First-principles data

crystal & case & functional & remark & thermochemical threshold energy at 0 K [eV] \\
\hline
Co(CO)⁺ + I + 2e⁻ channel in electron ionization of gaseous CoI(CO) & - & PBE0-D3(BJ)//ωB97X-D3(BJ) & not checked against measurements & 10.38 \\
the gas-phase dissociative ionization e⁻ + TaOI2 → TaOI⁺ + I + 2 e⁻ & - & r2SCAN-D4//ωB97X-D3(BJ) & not checked against measurements & 11.50 \\
the gas-phase dissociative ionization e⁻ + TeBr → Te⁺ + Br + 2 e⁻ & - & r2SCAN-D4//ωB97X-D3(BJ) & not checked against measurements & 11.36 \\
dissociative ionization channel e⁻ + C5F10O → CF3C(O)C(CF3)2⁺ + F + 2e⁻ (gas phase, cation as an ion–neutral complex) & parent molecule: perfluoro(3-methyl-2-butanone) & PBE0-D3(BJ)//ωB97X-D3(BJ) & - & 12.03 \\
dissociative (e,2e) reaction of gas-phase MnOCl leading to neutral MnCl and the O⁺ ion & - & PBE0-D3(BJ)//ωB97X-D3(BJ) & not checked against measurements & 17.77 \\
the gas-phase dissociative ionization e⁻ + GaMe3(OMe2) → GaMe2(OMe2) + CH3⁺ + 2 e⁻ & - & ωB97M-V//ωB97X-D3(BJ) & not checked against measurements & 13.08 \\
the gas-phase dissociative ionization e⁻ + W(CO)2(NO) → W(CO)(NO) + CO⁺ + 2 e⁻ & - & ωB97M-V//ωB97X-D3(BJ) & not checked against measurements & 16.05 \\
SiH2⁻ formation through loss of neutral CO in DEA to gaseous SiH2(CO) & - & CCSD(T)//ωB97X-D3(BJ) & not checked against measurements & -0.14 \\
the gas-phase dissociative ionization e⁻ + ZnMe(OH) → Zn(OH)⁺ + CH3 + 2 e⁻ & - & PBE0-D3(BJ)//ωB97X-D3(BJ) & not checked against measurements & 11.86 \\
the gas-phase dissociative electron attachment e⁻ + ZrF4(NCMe) → ZrF3(NCMe) + F⁻ & NCMe: acetonitrile & B2GP-PLYP-D3(BJ)//ωB97X-D3(BJ) & not checked against measurements & 3.39 \\
the gas-phase dissociative ionization e⁻ + WOI2 → WOI⁺ + I + 2 e⁻ & - & B2GP-PLYP-D3(BJ)//ωB97X-D3(BJ) & not checked against measurements & 11.58 \\
dissociative (e,2e) reaction of gas-phase CH3CCl3 leading to neutral CCl3CH2 and the H⁺ ion & parent molecule: 1,1,1-trichloroethane & ωB97M-V//ωB97X-D3(BJ) & - & 17.84 \\
gas-phase electron-impact dissociative ionization e + Ba(OH)2 → Ba(OH)⁺ + OH + 2e & - & ωB97M-V//ωB97X-D3(BJ) & not checked against measurements & 8.97 \\
Rh(CO)2⁻ formation through loss of neutral CO in DEA to gaseous Rh(CO)3 & - & ωB97M-V//ωB97X-D3(BJ) & not checked against measurements & -0.56 \\
the gas-phase dissociative ionization e⁻ + C6H5Br → Ph⁺ + Br + 2 e⁻ & parent molecule: bromobenzene & B2GP-PLYP-D3(BJ)//ωB97X-D3(BJ) & this method's mean absolute error is over its lab check's limit & 11.66 \\
F-loss channel forming InHF⁻ in DEA to gaseous InHF2 & - & B2GP-PLYP-D3(BJ)//ωB97X-D3(BJ) & not checked against measurements & 2.75 \\
gas-phase dissociative electron attachment e⁻ + Rh(acac)(C4H6) → Rh(C4H6) + acac⁻ & acac: acetylacetonato, ligand: butadiene & ωB97M-V//ωB97X-D3(BJ) & not checked against measurements & 1.52 \\
electron-induced heterolytic cleavage HfHCl2 → HfCl2⁺ + H⁻ in the gas phase & - & r2SCAN-D4//ωB97X-D3(BJ) & not checked against measurements & 9.82 \\
gas-phase ion-pair formation e⁻ + BMe2(NH2) → BMe2⁺ + NH2⁻ + e⁻ & - & B2GP-PLYP-D3(BJ)//ωB97X-D3(BJ) & not checked against measurements & 11.10 \\
gas-phase dissociative ionization e⁻ + ZnEt2(NH3) → ZnEt(NH3)⁺ + C2H5 + 2 e⁻ & - & ωB97M-V//ωB97X-D3(BJ) & not checked against measurements & 7.82 \\
gas-phase dissociative ionization e⁻ + NiCpF → NiCp + F⁺ + 2 e⁻ & - & PBE0-D3(BJ)//ωB97X-D3(BJ) & not checked against measurements & 22.59 \\
dissociative electron attachment to gas-phase SeOF2 yielding F⁻ and SeOF & - & ωB97M-V//ωB97X-D3(BJ) & not checked against measurements & 0.35 \\
gas-phase dissociative electron attachment e⁻ + SnCl3(OMe) → SnCl3⁻ + OCH3 & - & r2SCAN-D4//ωB97X-D3(BJ) & not checked against measurements & -1.19 \\
gas-phase dissociative electron attachment e⁻ + MoMeCl5 → MoMeCl4⁻ + Cl & - & r2SCAN-D4//ωB97X-D3(BJ) & not checked against measurements & -1.90 \\
gas-phase dissociative electron attachment e⁻ + HfCp(OH)3 → HfCp(OH)2⁻ + OH & - & B2GP-PLYP-D3(BJ)//ωB97X-D3(BJ) & not checked against measurements & 5.21 \\
the gas-phase dissociative electron attachment e⁻ + Se(vinyl)Cl → SeCl⁻ + C2H3 & - & B2GP-PLYP-D3(BJ)//ωB97X-D3(BJ) & not checked against measurements & 0.65 \\
MoF2Cl2⁺ + Cl + 2e⁻ channel in electron ionization of gaseous MoF2Cl3 & - & B2GP-PLYP-D3(BJ)//ωB97X-D3(BJ) & not checked against measurements & 11.31 \\
gas-phase ion-pair formation e⁻ + Sc(OMe)2 → Sc(OMe)⁺ + OCH3⁻ + e⁻ & - & PBE0-D3(BJ)//ωB97X-D3(BJ) & not checked against measurements & 9.24 \\
dissociative electron attachment to gas-phase MoCl5(NCO) yielding Cl⁻ and MoCl4(NCO) & - & r2SCAN-D4//ωB97X-D3(BJ) & not checked against measurements & -1.77 \\
the gas-phase ion-pair formation e⁻ + MnMe(CO) → MnMe⁻ + CO⁺ + e⁻ & - & PBE0-D3(BJ)//ωB97X-D3(BJ) & not checked against measurements; a structure keeps a stray imaginary mode & 14.15 \\
the gas-phase ion-pair formation e⁻ + SiHMeCl → SiHCl⁻ + CH3⁺ + e⁻ & - & PBE0-D3(BJ)//ωB97X-D3(BJ) & not checked against measurements & 11.32 \\
gas-phase ion-pair formation e⁻ + InH2(OMe) → InH2⁺ + OCH3⁻ + e⁻ & - & CCSD(T)//ωB97X-D3(BJ) & not checked against measurements & 8.56 \\